Within HISS, the (10-10) face of trigonal Ga3As2Sb in P31m (film thickness 6.2 Å) is found to have a calculated band gap of 1.4 eV.
Within BEEF-vdW, tetragonal Ca-Co-Sn compound CaCo2Sn2 in I4/mmm is found to have a calculated band gap of 0.0 eV.
Within HSE12s, cubic Nb-Mo compound NbMo2 in Fd-3m is found to have a calculated band gap of 0.0 eV.
Within DFT-r2SCAN, the (11-20) face of trigonal calcium tin telluride (CaSn2Te3) in P-3m1 (film thickness 8.9 Å) is found to have a calculated band gap of 1.3 eV.
A (100) film of Mn4GaAl (about 8 Å thick ({110} on the underlying tetragonal axes), with Si for the outermost Al) was studied in DFT-HSE06, where its calculated band gap equals 0.0 eV.
The (110) face of cubic cesium barium iridium hydride (CsBaIrH6) in F-43m (film thickness 5.8 Å) was studied in DFT-HSE06, where its calculated band gap equals 3.7 eV.
Within r²SCAN+D3(BJ), monoclinic ZrS2I2 in C2/m is found to have a calculated band gap of 1.6 eV.
Within DFT-PBEsol, tetragonal Mo-Cr compound Mo4Cr3 in I4/mmm is found to have a calculated band gap of 0.0 eV.